a parallel bilayer of GaS in AbbA AbbA stacking (under a vertical pressure of 1 GPa, sites lettered from the bottom, anions in capitals) was studied in r²SCAN+rVV10 (remark: not checked against measurements), where its energy (enthalpy) relative to AbbA BccB stacking equals 104.89 meV per unit cell and its interlayer spacing between the facing atomic planes equals 3.618 Å.